## amorphous ternary oxide containing indium and zinc in a mole ratio of 2 to 1, O atom (bonded to 2 In and 2 Zn at 1.97 to 2.23 Å), defect-free, quenched sample 6
r²SCAN with semicore states results
remark: such values missed their lab check; a learned potential made the glass
¹⁷O NMR quadrupolar coupling parameter C_Q: 1.88 MHz